| formula | space group | system | functional | remark | result |
|---|---|---|---|---|---|
| MgNi2In | No. 194 | - | HSE06 | - | near-Fermi-level density of states (DOS, window half-width ≈ 0.2 eV) 0.388 states/eV per atom |
| TaVMo | - | (100)-oriented film, thickness t ≈ 8 Å (ordered-cell indices), Cr substitution at the outermost V sites | rMS-RPBEl | - | near-Fermi-level density of states (DOS, window half-width ≈ 0.2 eV) 0.837 states/eV per atom; spin polarization ratio near the Fermi energy 23.30 %; largest local magnetic moment (spin contribution) 2.935 μB |
| SrPdSi3 (100) | No. 107 | 4.3 Å thin film | r2SCAN | - | near-Fermi-level density of states (DOS, window half-width ≈ 0.2 eV) 0.503 states/eV per atom |
| MnPdNiGa (100) | No. 119 | 5.7 Å thin film | HSE06 | - | near-Fermi-level density of states (DOS, window half-width ≈ 0.2 eV) 0.370 states/eV per atom; spin polarization ratio near the Fermi energy -6.41 %; largest local magnetic moment (spin contribution) 4.525 μB |
| Co4PdAl5 (110) | No. 123 | 4.0 Å thin film | HSE06 | doubtful | near-Fermi-level density of states (DOS, window half-width ≈ 0.2 eV) 0.412 states/eV per atom |
| SrHgPb | No. 186 | - | HSE06 | doubtful | near-Fermi-level density of states (DOS, window half-width ≈ 0.2 eV) 0.174 states/eV per atom |
| LaPtGe2 | No. 63 | - | rev-vdW-DF2 | - | near-Fermi-level density of states (DOS, window half-width ≈ 0.2 eV) 0.362 states/eV per atom |
| V2Ru | - | (0001) film, about 13 Å thick ({111} on the underlying cubic axes), with Ta for the outermost V | LDA | - | near-Fermi-level density of states (DOS, window half-width ≈ 0.2 eV) 0.815 states/eV per atom |
| V4ZnC2S (11-20) | No. 187 | 6.0 Å thin film | PBEsol | - | near-Fermi-level density of states (DOS, window half-width ≈ 0.2 eV) 0.895 states/eV per atom |
| MgYRh4Sb2 | R-3m | (11-20) surface, 11.1 Å film | HSE06 | - | near-Fermi-level density of states (DOS, window half-width ≈ 0.2 eV) 0.414 states/eV per atom |
| YbMn2Ge2 (100) | No. 139 | 7.8 Å thin film | HSE06 | - | near-Fermi-level density of states (DOS, window half-width ≈ 0.2 eV) 0.384 states/eV per atom; spin polarization ratio near the Fermi energy 20.90 %; largest local magnetic moment (spin contribution) 3.700 μB |
| BaPt2Ga2 (100) | No. 129 | 8.9 Å thin film | TASK | - | near-Fermi-level density of states (DOS, window half-width ≈ 0.2 eV) 0.388 states/eV per atom |